Simulation summary

crystal & symmetry & case & functional & result \\
\hline
NbW & Fd-3m & -3% uniaxial strain along [001], other dimensions held & HSE06 hybrid DFT & theoretical E$_{gap}$ 0.00 eV \\
In4Al2PN5 & P3m1 & - & DFT (PBEsol) & ΔH$_{f}$ -0.25 eV atom⁻¹ \\